Calculated properties

formula; space group; functional; minimum first-shell distance around Cu [Å]; largest Cu–ligand distance in the first coordination shell [Å]
copper indium iodide CuInI4; No. 12; r²SCAN+D3(BJ); 2.864; 2.881